DFT results

Compound & Space group & Functional & Remark & Energy relative to the composition-weighted average of Ba₄O₃ and Sr₄O₃ in their P4̄3m forms [meV/atom] \\
\hline
rhombohedral Ba₃SrO₃ & R3m & DFT-HSE06 & doubtful: it includes the strain energy of another functional's geometry & 7.462 \\
Ba2Sr2O3 & Cmm2 & PBE0 & doubtful: it includes the strain energy of another functional's geometry & 11.18 \\